crystal  symmetry  system  functional  remark  result  experiment
Pt2RuSc3  -  (10-10)-cut slab, thickness ≈ 12 Å, indexed as {211} in the underlying cubic cell  rVV10  -  density of states within about 0.2 eV of the Fermi level 0.531 states/eV per atom  -
Ga4IrCa(001) surface  Pmma  6.9 Å thick  PBEsol  -  density of states within about 0.2 eV of the Fermi level 0.789 states/eV per atom  -
SnIn5Au3(100) surface  Imm2  9.2 Å thick  HSE06  doubtful  density of states within about 0.2 eV of the Fermi level 0.350 states/eV per atom  -
PtRh2Ru  I-4m2  -  vdW-DF-cx  -  density of states within about 0.2 eV of the Fermi level 1.218 states/eV per atom; mean Fermi velocity 4.388 10⁵ m/s  -
OsO2Cl2  I4/mmm  two-dimensional structure, thickness 1 layer  rVV10  doubtful  density of states within about 0.2 eV of the Fermi level 0.970 states/eV per atom; spin polarisation near the Fermi level -13.34 %; largest spin moment on one atom 0.114 μB  -
Sn3Pt2Sc3(10-10) surface  P-62m  12.8 Å thick  HISS  -  density of states within about 0.2 eV of the Fermi level 0.388 states/eV per atom  -
AlZn3V3(0001) surface  P6_3/m  8.7 Å thick  r2SCAN  -  density of states within about 0.2 eV of the Fermi level 0.664 states/eV per atom  -
YPo  Fm-3m  -  PBEsol  -  density of states within about 0.2 eV of the Fermi level 0.672 states/eV per atom; mean Fermi velocity 6.877 10⁵ m/s  -
ZnMn2V(110) surface  P4/mmm  8.2 Å thick  EV93  doubtful  density of states within about 0.2 eV of the Fermi level 0.643 states/eV per atom; spin polarisation near the Fermi level -41.81 %; largest spin moment on one atom 2.956 μB  -
AlGa2MgCa  -  (100)-cut slab, ≈11-Å-thick layer  PBEsol  -  density of states within about 0.2 eV of the Fermi level 0.420 states/eV per atom  -
InRuZr  -  (010)-cut slab, approximately 12 Å in thickness, {001}-oriented with respect to the parent tetragonal axes  HSE06  -  density of states within about 0.2 eV of the Fermi level 0.653 states/eV per atom  -
Zn8Ag2Ir(001) surface  Immm  11.4 Å thick  HSE06  doubtful  density of states within about 0.2 eV of the Fermi level 0.273 states/eV per atom  -
HfTa2Al2  -  (100) film, about 11 Å thick (on the ordered crystal's own axes), with In for the outermost Al  LDA  -  density of states within about 0.2 eV of the Fermi level 0.960 states/eV per atom  -
RuCaP(101) surface  P4/nmm  10.4 Å thick  AM05  -  density of states within about 0.2 eV of the Fermi level 0.699 states/eV per atom  -
ZnTi8Sb2(110) surface  C2/m  7.8 Å thick  r2SCAN+rVV10  -  density of states within about 0.2 eV of the Fermi level 1.245 states/eV per atom  -
Ni4YSb2(001) surface  P4_2/mnm  10.0 Å thick  HSE06  -  density of states within about 0.2 eV of the Fermi level 0.614 states/eV per atom  -
ordered Hf0.5Ti1.5P  I4mm  -  SCAN+rVV10  -  density of states within about 0.2 eV of the Fermi level 0.502 states/eV per atom  -
WV3(001) surface  Cmcm  8.5 Å thick  PBEsol  doubtful  density of states within about 0.2 eV of the Fermi level 1.349 states/eV per atom  -
Cu2DySi2  I4/mmm  -  PBEsol  -  density of states within about 0.2 eV of the Fermi level 1.613 states/eV per atom; spin polarisation near the Fermi level -83.63 %; largest spin moment on one atom 4.733 μB  ordered moment 8.3 μB (for Dy)
Al2Ag5(110) surface  I4/mmm  4.3 Å thick  HSE06  doubtful  density of states within about 0.2 eV of the Fermi level 0.405 states/eV per atom  -
CoFe6(101) surface  I4/mmm  8.3 Å thick  r2SCAN  -  density of states within about 0.2 eV of the Fermi level 0.547 states/eV per atom; spin polarisation near the Fermi level -50.14 %; largest spin moment on one atom 3.243 μB  -
GaRu2V2(010) surface  Cmcm  10.6 Å thick  HISS  -  density of states within about 0.2 eV of the Fermi level 0.577 states/eV per atom  -
Sn3Ir2(010) surface  C2/c  6.0 Å thick  PBEsol  -  density of states within about 0.2 eV of the Fermi level 0.447 states/eV per atom  -
CeO (cerium monoxide)  Fm-3m  (110) face, 12.2 Å thick  LDA  -  density of states within about 0.2 eV of the Fermi level 2.713 states/eV per atom  -